Simulation summary

tetragonal zinc titanium nitride ZnTiN₂ (P4̄m2) | DFT (r2SCAN) | formation energy per atom: -1.04 eV per atom